When Pt replacing Ni (next to 2 Au, 6 In and 2 Ni) in Ni-Au-In compound NiAuIn$_{2}$ in C2/m, monoclinic (16.7% Pt) is calculated with PBEsol, the unit cell dimension a is 10.90 angstrom, the length of lattice vector b is 9.038 angstrom, the c-axis length is 5.474 angstrom, the average distance from the impurity site to the 10 nearest atoms is 2.770 angstrom and the change in average atomic volume is 1.506 %. We ran LDA on Si8Ge3C3Sn2 in P3m1 (remark: doubtful: it includes the strain energy of another functional's geometry) and found that its formation energy is 0.5 eV atom⁻¹. When I replacing Te (site 3 of 5) in Bi$_{2}$Sb$_{4}$Te$_{9}$ in P$\bar{1}$, triclinic (1 in 18) is calculated with PBE+D3(BJ), the unit cell dimension a is 4.360 angstrom, the length of lattice vector b is 10.31 angstrom, the c-axis length is 11.47 angstrom, the average distance from the impurity site to the 3 nearest atoms is 3.224 angstrom and the change in average atomic volume is 0.921 %. When a nanosheet of ordered Sn$_{1.5}$Ge$_{0.5}$NBr is calculated with PBE, the ΔE$_{mix}$ vs. isostructural 2D Sn$_{2}$NBr and 2D Ge$_{2}$NBr is 3.836 meV per atom. When the neutral N self-interstitial in Ti$_{2}$N$_{2}$O in Cmc2$_{1}$, orthorhombic (30-atom cell, from the pure elements) is calculated with r²SCAN (remark: doubtful: it includes the strain energy of another functional's geometry), the formation energy is 2.4 eV. When S replacing C (site 3 of 3) in hafnium niobium carbide Hf$_{3}$Nb$_{2}$C$_{5}$ in C2/m, monoclinic (1 in 15) is calculated with r²SCAN, the DOS within ~0.4 eV of E$_{F}$ is 0.256 states/eV per atom. We ran PBE on the (11$\bar{2}$0) face of barium mercury oxide BaHgO$_{2}$ in R$\bar{3}$m, rhombohedral (6.3 Å film) and found that its mean distance to the closest neighbouring atom is 2.130 angstrom, its separation of the film's two opposite outermost atomic planes is 3.941 angstrom and its shortest interatomic distance is 1.974 angstrom. When a (001)-oriented La$_{2}$SO$_{6}$ surface in C2/c, monoclinic (11.9 Å film) is calculated with PBE (remark: doubtful: it includes the strain energy of another functional's geometry), the surface energy γ is 0.8 J m-2.